We ran r2SCAN+rVV10 on fluorite-type FeSi₂ (-1% biaxial strain in the (111) plane) and found that its calculated bandgap is 0.00 eV. When unstrained FeSi2 (orthorhombic β, Cmce) is measured, the band gap is 0.85 eV (298 K, direct).

We ran PBE0 on Sn₃Ge₃SeSTe₄ (space group Cm) (remark: doubtful: the cells may differ in a second way, such as a distortion that only some of them made, so their differences needn't come from the stated change) and found that its calculated bandgap is 1.04 eV.

We ran PBEsol+DMFT on GaVF₆ (space group R3̄) (+0.75% biaxial strain in the (0001) plane) and found that its calculated bandgap is 2.24 eV.

When rhombohedral Sb₂Te₃ (-1.6% uniaxial strain along [1-100]) is calculated with r2SCAN0+SOC, the calculated bandgap is 0.51 eV. As measured, unstrained Sb2Te3 (R-3m) has a band gap of 0.3 eV (300 K).

We ran HSE06 on Yb₄Sb₂O (space group I4/mmm) (on the lattice of Eu4Sb2O) (remark: doubtful) and found that its calculated bandgap is 1.02 eV.

We ran optB88-vdW on Sn₂HfTe₆ (space group R3̄) (at 2 GPa) and found that its calculated bandgap is 0.00 eV.

When MoW₂Ta₃ (space group Cmm2) is calculated with HISS, the calculated bandgap is 0.00 eV.

When NbPt2 (space group Immm) (+2% uniaxial strain along [010]) is calculated with r²SCAN, the calculated bandgap is 0.00 eV.

When Tl₃Sr₂BaS₃Cl₃ (space group Cm) (+2% biaxial strain in the (001) plane) is calculated with optPBE-vdW, the calculated bandgap is 2.55 eV.

We ran RS-DDH on AlN (space group P4₂/mnm) and found that its calculated bandgap is 5.78 eV. Experimentally, AlN (adamantine, P63mc) has a band gap of 6.2 eV (300 K).

When CuInAl3GaO8 (space group R3m) (-1.5% biaxial strain in the (0001) plane, other dimensions held) is calculated with M06, the calculated bandgap is 2.40 eV.

We ran HSE06 on MgYAu2Hg2 (space group P-3m1) (on the lattice of MgYAu2Zn2) and found that its calculated bandgap is 0.00 eV.

We ran r²SCAN on GaCuPdBa (space group R3m) (+1.5% biaxial strain in the (0001) plane) and found that its calculated bandgap is 0.00 eV.

We ran HSE06 on c-BN (+3.6% uniaxial strain along [111], other dimensions held) and found that its calculated bandgap is 5.71 eV. Experiment gives unstrained BN (cubic, F-43m) a band gap of 6.4 eV.

When CrWZr₄ (space group P4/mmm) (on the lattice of Ta4WCr) is calculated with r²SCAN, the calculated bandgap is 0.00 eV.

We ran ωB97X on AlGa₂B₃N₂P₄ (space group Cm) and found that its calculated bandgap is 5.92 eV.